* Mg4PdRh (Cmmm): PBEsol DOS near EF (about ±0.2 eV) 0.397 states/eV per atom